First-principles data

Within PBEsol, a free-standing 2D crystal of Bi1 In1 S1 Te2 is found to have a softest optical mode frequency at q = 0 (negative if unstable) of 21.33 cm⁻¹.
iron palladium in R-3m was studied in EAM (force field), where its softest optical mode frequency at q = 0 (negative if unstable) equals 106.4 cm⁻¹.